With LAK, we obtain for AgReO4 (space group I41/a) a conduction-band effective mass of 1.12 m_0.

Calculations on SMoO6 (space group P4212) with LDA yield a conduction-band effective mass of 0.89 m_0.